## Ba3SSe2 in #15
PBEsol results
avg. NN distance at the Ba site (6 neighbors): 3.239 Å

## Ba4As2ClBr in #10
r2SCAN results
avg. NN distance at the Ba site (6 neighbors): 3.365 Å